Simulation summary

Compound	Space group	System	Functional	Result	lab value
beta-CoAl	-	+3.6% shear deformation between [110] and [001]	PBEsol	wavenumber of the lowest-lying optical phonon at the Brillouin zone centre (negative if imaginary) 314.5 cm⁻¹	-
SiO2	Ama2	-	HSE06	calculated bandgap energy 7.5 eV	SiO2 (quartz, P3121): band gap 9.0 eV (approximate)